When an Al substitutional on Ge in lithium metagermanate [Cmc2$_{1}$] (in the growth environment that most promotes this defect) is calculated with r2SCAN with HSE06 band edges, the defect formation energy of the 0 charge state for E$_{F}$ at the valence band edge is 2.05 eV and the defect formation energy of the -1 charge state for E$_{F}$ at the valence band edge is 3.86 eV.